crystal; space group; method; cell volume per atom [A^3/atom]
GeSiO4; C2221; MACE-MPA-0 (machine-learned potential); 15.7